Crystal & System & Theory & Remark & Result \\
\hline
OH-terminated SiO2(101) (α-cristobalite, single silanols, 4.9 OH nm⁻²) & etch step (*O)2(*S)SiF + HF(g) → (*O)2SiF2 + *SH (HF breaking the Si-S back bond; S in place of one of the site's O neighbours), cell area 1.63 nm² & transition-state theory on HSE06-D3(BJ)//r²SCAN+rVV10 & r2SCAN+rVV10 missed its lab check on barriers; a higher saddle may lie on the way & log10(r/s⁻¹) for barrier crossing per vacant site from the gas at 1 Torr and 250 °C -7.3; log10(r/s⁻¹) for barrier crossing per vacant site from the gas at 1 Torr and 600 °C -3.4; log₁₀[k(25 °C)/s⁻¹] for reaction from the adsorbed complex -15.4; log₁₀[k(250 °C)/s⁻¹] for reaction from the adsorbed complex -3.4; log₁₀[k(600 °C)/s⁻¹] for reaction from the adsorbed complex 3.0 \\
(2×1)-reconstructed Si(100) carrying one Br on every dimer atom & etch step Br2(g) → Br (held as an anion, near the surface but with no covalent bond to it) + Br (on its neighbour Si and the site's own Si), with the surface's Si-Si (the named bond) parted (the first reaction of Br2 near the Si-Si back bond of (*Si)2SiBr2; once the site has reacted with 1 Br2), 1.18 nm² supercell & transition-state theory on r²SCAN+rVV10 & this method missed its lab check on barriers; another bond may react more easily; includes the strain of a crowded layer; one ligand starts as a bridge to another atom & log10(rate/s⁻¹) per free site, from the gas at 1 Torr and 25 °C -21.7; log10(rate/s⁻¹) per free site, from the gas at 1 Torr and 250 °C -11.6; log10(rate/s⁻¹) per free site, from the gas at 1 Torr and 600 °C -6.0; log10 of the rate coefficient in s⁻¹ for crossing the activation barrier from the adsorbed state, 25 °C -16.5; log10 of the rate coefficient in s⁻¹ for crossing the activation barrier from the adsorbed state, 250 °C -4.3; log10 of the rate coefficient in s⁻¹ for crossing the activation barrier from the adsorbed state, 600 °C 2.3 \\